When Al on Si's site with added H near the interface of nitrided SiO2 on the polar faces of 4H-SiC (0.5 Å into the 4H-SiC from interface 1, the Si face, (0001), of 4H-SiC against nitrided SiO2) is calculated with r2SCAN meta-GGA (remark: one site in one model; a metastable level in HSE06; its depth differs with its charge; the same calculation in HSE06 missed its lab check), the Et − Ev (0/-1), 4H-SiC is 2.19 eV.